First-principles data

r²SCAN+rVV10 run on F-covered amorphous SiO₂ (4.1 F atoms/nm²), ligand transfer F* + B(CH3)3 → CH3* + BF(CH3)2, which hands CH3 to a top Si atom (originally bonded to 3 O and 1 F), A = 1.45 nm² per surface cell (remark: one patch of a glass that a learned potential made; the surface is metastable, as it has a lower form) finished: r(C-Si) at the TS, bond formed = 2.27 Å, r(B-F) at the TS, bond formed = 1.71 Å, B-C separation at the saddle point (bond broken in the reaction) = 1.68 Å, F-Si separation at the saddle point (bond broken in the reaction) = 1.72 Å, ω_imag at the TS, lower bound on its absolute value = 195 cm-1